formula	system	functional	remark	transition-state Ru–C bond length for the bond being broken [angstrom]	TS imaginary mode frequency with a frozen slab (absolute value) [1/cm]	transition-state net Bader charge of the adsorbate [e]	ΔZPE‡ (forward) [eV]
reaction RuO(tmm)* → RuO* + tmm* on Ru(10-11)	tmm: trimethylenemethane	rev-vdW-DF2	DFT didn't follow the whole path	2.33	129	-1.04	-0.03